Calculated properties

Formula & Case & Method & Remark & Result \\
\hline
beta-Ga2O3 & (Va_{O} + Ti_{Ga}) complex, Ga site with 6 O neighbours at a mean 2.00 Å and O site with 3 Ga neighbours at a mean 1.87 Å, magnetic moment 0 μ_B at q = +1 and 1 μ_B at q = 0 & HSE06 & the pair isn't bound at some charges & generalised configuration coordinate offset ΔQ between the +1 and 0 charge states 2.16 amu^½ Å; maximum atomic displacement between charge states +1 and 0 0.16 angstrom \\
a-InGaZnO (In:Ga:Zn = 1:1:4) & O atom (bonded to 2 In and 1 Ga; 3.15 Å from the defect) at an O vacancy holding one H (charge +1; as H on metal; the missing O was bonded to 1 In and 3 Zn; nearest metals Zn at 1.8 Å, Zn at 1.8 Å, Zn at 2.0 Å, In at 2.4 Å and Ga at 3.6 Å) & LAK on r2SCAN geometries & such values missed their lab check; a learned potential made the glass & ¹⁷O quadrupolar coupling constant C_Q 3.88 MHz \\
MoO2Br2* + Al* → MoO2Br* + AlBr* on Mo(321) predosed to 5.4 Al per nm² & 1.11 nm² of surface per periodic cell & rev-vdW-DF2 & this method missed its lab check on clean surfaces' barriers & ΔE_a,app (covered − clean), with gas-phase reference states 1.30 eV \\
gaseous MoCl2F3 & - & ωB97X-D3(BJ) & - & net dipole moment 0.32 D \\
aqueous-phase Si–N bond breaking by H3PO4 in silicon nitride modeled by the Si(OH)3-NHSiH3 cluster & microsolvated by 2 extra waters, 1 mol/L etchant, associative route & r2SCAN-D4/SMD//B3LYP-D4 & this method missed its lab check; the change with temperature is unreliable; ωB97M-V's Si-N barriers are far below those from measured etch rates & decadic logarithm of the Eyring–Polanyi rate per bond in s⁻¹ at 80 °C with etchant at 1 mol dm⁻³ 6.7; decadic logarithm of the Eyring–Polanyi rate per bond in s⁻¹ at 160 °C with etchant at 1 mol dm⁻³ 6.0 \\
cleavage of the B–O bond in the borosilicate glass model cluster B(OH)F–OSi(OH)3 by aqueous H3PO4 in the presence of H3O⁺ & reactants plus 3 explicit H2O, preformed etchant complex conc. 1 M, associative mechanism & ωB97M-V/C-PCM//B3LYP-D4 & this method missed its lab check & largest free energy barrier at 25 °C measured from the reactants or any preceding minimum 53.7 kJ/mol; common logarithm of the transition-state theory (TST) rate per bond per second with 1 molar pre-associated etchant at 25 °C 3.4 \\
clean α-Al2O3(0001) slab & C atom (bonded to 3 H and Al, and to Al of the surface) of intact adsorbed AlMeCl2, adsorption density 0.73 nm⁻² & r2SCAN+rVV10 & - & min. C-H bond distance 1.09 angstrom; distance from C to its farthest bonded H neighbor 1.12 angstrom; bond length d(C-Al) 2.16 angstrom; carbon–aluminum bond distance to the surface 2.14 angstrom; z − z(top heavy atom of the adsorbate-free surface) 2.3 angstrom \\
aqueous oxidation of the Ge-Ge bond of Ge(OGeH3)2(GeH3)-GeH3 (a cluster model of germanium under its native oxide) by H2O2 & reactants plus 3 explicit H2O, etchant conc. 1 M, multistep oxidative route & r2SCAN-D4/SMD//B3LYP-D4 & this method missed its lab check; ωB97M-V's barriers for Ge and SiGe are far above those from measured etch rates & largest free energy barrier at 25 °C measured from the reactants or any preceding minimum 88.2 kJ/mol; decadic logarithm of the Eyring–Polanyi rate per bond in s⁻¹ at 25 °C with etchant at 1 mol dm⁻³ -2.7 \\